Computed values

sapphire (alumina), F–vacancy complex (F$_\text{O}$–V$_\text{O}$), total magnetization (μB): 0 for q = +3, 1 for q = +2, metastable minimum for q = +3; DD-r2SCAN (remark: the pair isn't bound at some charges; such values missed their lab check); vertical photoluminescence energy for electron capture at charge +3: 4.40 eV; E$_{abs}$ for electron photoemission to the conduction band from q = +2 (vertical): 7.70 eV; vertical emission energy for radiative capture of a hole by the defect in charge state +2: 2.45 eV; optical ionization energy (vertical) for hole detrapping from charge +3: 5.75 eV
YAG (Y3Al5O12) (space group Ia-3d), Be on Al's site, on the 24d site with 4 O neighbours at a mean 1.77 Å; DD-RSH-CAM; nearest-neighbour Be–O distance, charge state +3: 1.47 angstrom; off-center displacement of Be (charge state +3): 1.49 angstrom; nearest-neighbour Be–O distance, charge state +2: 1.49 angstrom; off-center displacement of Be (charge state +2): 0.68 angstrom; nearest-neighbour Be–O distance, charge state 0: 1.65 angstrom; off-center displacement of Be (charge state 0): 0.23 angstrom
hydroxylated monoclinic ZrO2(001), with 7.5 bridging OH per nm², reaction O-H* + Ta(NtBu)(NEt2)3 → O-Ta(NtBu)(NEt2)2* + HNEt2 (first ligand exchange), 1.07 nm² cell; rev-vdW-DF2//r2SCAN+rVV10 (remark: r2SCAN+rVV10 missed its lab check on barriers; a lower path may exist; crowded by its periodic images); energy barrier measured from the adsorbed state: 0.52 eV; E$_{TS}$ relative to separated reactants: -0.87 eV; energy barrier of the reverse surface reaction, from adsorbed products: 0.65 eV
aminated monoclinic HfO2(001), with 3.8 bridging NH2 and 3.8 bridging OH per nm², C atom (in C4F5; bonded to 2 C and F) of reacted hexafluorobutadiene (split into C4F5 (on O) and F (on Hf)), coverage 0.95 per nm²; r2SCAN+rVV10 (remark: the surface is metastable, as it has a lower form; other products may be lower); minimum bond distance r$_{min}$(C–C): 1.33 angstrom; longest C-C bond distance: 1.46 angstrom; internuclear distance of the carbon-fluorine bond: 1.36 angstrom; z coordinate relative to the highest non-hydrogen atom of the slab without adsorbate: 2.5 angstrom
CH$_{3}$ on CO-covered, Al-terminated RuAl(100) (CO coverage 11.2 nm⁻²), 1.07 nm² surface supercell; rev-vdW-DF2 (remark: this method missed its lab check on clean surfaces; the layer rearranges into a higher form than its reference, and a lower one may exist); binding energy to the surface (negative if bound): -1.07 eV; adsorption energy penalty vs. the clean surface (positive = weaker binding): 1.29 eV
hexagonal La2O3 (space group P-3m1), F on O's site, on the O site with 6 La neighbours at a mean 2.73 Å, net spin 1 μB at charge 0 and 0 μB at charge -1, in a metastable form at charge -1; HSE06 (remark: the host also self-traps holes; such values missed their lab check); emission linewidth at 0 K for hole capture by the -1 charge state: 0.42 eV
La/W-substituted TiO$_{2}$ with the α-PbO$_{2}$ crystal structure (2 Ti-site La and 1 Ti-site W per 16 f.u.), most favorable arrangement found, no external stress; HSE06 on r2SCAN+rVV10 geometries (remark: the same calculation in r2SCAN+rVV10 missed its lab check; the rutile cell is partly reconstructed; the rutile cell can't hold a distortion that may lower it; the α-PbO2-type cell is partly reconstructed; these methods wrongly put other TiO2 phases below rutile; the α-PbO2-type cell's phonons weren't tested); energy relative to rutile: -83.7 meV per formula unit
bare Ge(100), with buckled dimers (p(2×2)), surface Ge atom (bonded to 3 Ge, and to C of the adsorbate; 0.5 Å below the adsorbate-free surface's top heavy atom) beside intact adsorbed hexafluoroacetylacetone (enol), coverage 0.78 per nm²; PBEsol ΔSCF on r2SCAN+rVV10 geometries (remark: its lab check passed, but had no case like this; a 3p hole stands in for the 3d one); E$_{B}$(Ge 3d5/2) (adsorbate-free surface E$_{vac}$ = 0, calibrated to one experimental line): 33.81 eV; Ge 3d5/2 core-level shift with respect to the substrate line: -0.01 eV
an O vacancy in amorphous In-Ga oxide (In:Ga = 2:1), 180-atom sample no. 7; HSE06 (relaxed in HSE06) + transition-state theory with r2SCAN prefactors (remark: a learned potential made the glass; not checked against measurements; corrected for the glass's own relaxation); log D$_{0}$ (base 10, D$_{0}$ in cm²/s) from the Arrhenius relation D = D$_{0}$ exp(-E$_{a}$/kT), q = +2, 100 to 400 °C: -0.8
the reaction CH2CCH* → CHCCH* + H* on Ir(100); optB88-vdW//rev-vdW-DF2 (remark: not checked against measurements); Δ$_{r}$E for separately adsorbed species: 0.42 eV
gallium dangling bond back-bonded to three N atoms with an Cl atom added, near the interface of SiO$_{2}$ on the polar faces of Al$_{0.25}$Ga$_{0.75}$N, 0.6 Å deep in Al$_{0.25}$Ga$_{0.75}$N, measured from interface 1, its cation face (0001) adjoining SiO$_{2}$; r2SCAN (remark: one site in one model; shallow levels aren't counted; a lower structure may be missing; the passivant doesn't stay bonded at the defect; the defect moves or rebonds away from this site); charge state with the lowest formation energy at every Fermi level in the Al$_{0.25}$Ga$_{0.75}$N gap: 0.00 e
titanium trialuminide (space group I4/mmm, no. 139), freestanding 3.21 nm (001) film, D0_22, 15-layer slab with Al termination on both sides; PBEsol on rescaled r2SCAN geometries; DOS at E$_{F}$: 0.375 states/(eV atom)
a-Ga$_{2}$O$_{3}$, one Ar atom, most favorable site in one cell, center to nearest glass atom 1.28 Å before insertion, shortest contact after insertion 2.69 Å for Ar–O; rev-vdW-DF2 on r2SCAN+rVV10 geometries (remark: not checked against measurements; a learned potential made the glass; bonds of the glass change); energy of solution from the gas phase (negative if energetically favourable): 0.77 eV
periclase (magnesium oxide), N–vacancy complex (N$_\text{O}$–V$_\text{O}$), charge +2, spin 1/2, about C2 symmetry, nucleus: N with 6 Mg at 2.07 to 2.22 Å, part of the defect and with the most spin; HSE06; p-orbital spin population in the atom's PAW sphere: 0.513 electrons
Sn diffusion along the coincidence interface of Cu(111) with bcc Ta(110), 14:10 surface unit cells, twist angle 10.2°, in-plane strain in Ta of 3.1% and -2.7%; RPBE (remark: the same calculation in r2SCAN missed its lab check; an idealized interface); energy of substitutional Sn relative to the lowest-energy Sn configuration there: 0.00 eV; relative energy of the substitutional Sn–vacancy pair on Cu sites, referenced to the most stable Sn state there: 0.34 eV
AlAs$_{8}$Ga$_{7}$ (space group F$\bar{4}$3m, no. 216), Ca incorporated on the Ga sublattice, ordered-alloy host, Wyckoff position 24g, coordinated by 4 As atoms (mean bond length 2.46 Å); r2SCAN; number of unpaired electrons (q = 0): 1; number of unpaired electrons (q = -1): 0.0; Ca local moment for q = 0 (PAW sphere): 0.03 μB